{"compound": "2H-molybdenum ditelluride", "space_group": "P6_3/mmc", "system": "Ba_Mo", "method": "r²SCAN+rVV10", "remark": "this charge state isn't settled", "Bader charge of the Ba atom (defect charge 0) [e]": 1.07, "Bader charge of the Ba atom (defect charge -2) [e]": 1.05, "Bader charge of the Ba atom (defect charge -3) [e]": 1.03}